Simulation summary

Compound & Space group & System & Functional & ΔE$_{sub}$ [eV] \\
\hline
In$_{2}$ZnS$_{2}$Se$_{2}$ & P1 & I substituting for Se (site 2 of 2), 1 in 10 & DFT (r2SCAN) & 1.5 \\
Ni$_{3}$RuSi$_{4}$ & R3 & Bi substituting for Si (next to 6 Ni, 1 Ru and 6 Si), 1 in 16 & PET-OMat-S (machine-learned potential) & 3.3 \\